DFT results

## GaInZnO4 (R3m), Ag_In defect
HSE06 results
emission width at 300 K (hole capture at charge -1): 0.56 eV

## alpha-BeO, Ni_Be defect
HSE06 results
remark: this method missed its lab check on levels
emission width at 300 K (hole capture at charge -1): 0.81 eV

## 2H-MoS2 (P63/mmc), Ru on Mo's site
HSE06 results
emission width at 300 K (electron capture at charge +1): 0.25 eV

## diamond-cubic Ge (Fd-3m), S_Ge defect
HSE06 results
remark: an unsure finite-size correction; this method missed its lab check on levels
emission width at 300 K (hole capture at charge 0): 0.18 eV

## zinc blende GaAs (F-43m), Nb_Ga defect
DD-RSH-CAM results
emission width at 300 K (electron capture at charge +1): 0.20 eV

## trigonal NbLiO3, As_i defect
DD-RSH-CAM results
remark: a lower state may be missing; the guest may have taken a host atom's site; this method missed its lab check on levels
emission width at 300 K (hole capture at charge +2): 0.67 eV

## C (Fd-3m), H_C defect
DD-RSH-CAM results
remark: this method missed its lab check on levels
emission width at 300 K (electron capture at charge 0): 0.29 eV

## zinc blende BP, Ti_i defect
HSE06 results
remark: a lower state may be missing; this method missed its lab check on levels
emission width at 300 K (electron capture at charge +2): 0.19 eV

## ordered Hf0.5Zr0.5O2 (Cmmm), F_O defect, Wyckoff site 4g with 1 Hf and 2 Zr neighbors at an average distance of 2.10 Å
DD-RSH-CAM results
remark: a lower state may be missing; this method missed its lab check on levels
emission width at 300 K (hole capture at charge 0): 0.68 eV

## B-Ta2O5 (C2/c), Pt on Ta's site
DD-RSH-CAM results
emission width at 300 K (electron capture at charge 0): 0.74 eV

## zinc blende CdS, Ru_i defect
HSE06 results
remark: a lower state may be missing; this method missed its lab check on levels
emission width at 300 K (electron capture at charge +2): 0.36 eV

## ordered Ga0.125Al0.875N (Cm), Hf_Ga defect, ordered phase of the alloy
HSE06 results
remark: this method missed its lab check on levels
emission width at 300 K (hole capture at charge 0): 0.70 eV

## hexagonal BN, Sc_B defect
HSE06 results
emission width at 300 K (hole capture at charge -1): 0.78 eV

## wurtzite ZnO (P63mc), Ag_i defect
DD-RSH-CAM results
remark: a lower state may be missing; this method missed its lab check on levels
emission width at 300 K (electron capture at charge +2): 0.56 eV

## cassiterite (SnO2), Pd_Sn defect
DD-RSH-CAM results
emission width at 300 K (electron capture at charge +1): 0.64 eV

## zircon-type HfSiO4, B_Si defect
HSE06 results
remark: a charge may not be stable; not checked against measurements
emission width at 300 K (electron capture at charge 0): 0.83 eV